First-principles data

We ran PBEsol on a Co1 Cu4 Pt2(100) slab (space group Immm) (6.7 Å thick layer) and found that its total magnetic moment per atom is 0.3 Bohr magnetons per atom.
When Hg_In in Bi1 In1 Sn1 (space group F4̄3m) (1 of 8 replaced) is calculated with r2SCAN, the lattice parameter a is 7.396 Å, the average distance from the dopant site to its 4 nearest neighbors is 3.150 Å and the relative change in volume per atom is -0.495 %.